First-principles data

| Crystal | Symmetry | System | Theory | Softest optical mode frequency at q = 0 (negative if unstable) [cm^-1] |
|---|---|---|---|---|
| ZnCd2Mg2Se5 | No. 44 | - | PET-OMat-S (machine-learned potential) | 36.63 |
| CH6F6N3As | No. 166 | under 3 GPa pressure | r2SCAN+D3(BJ) | 76.91 |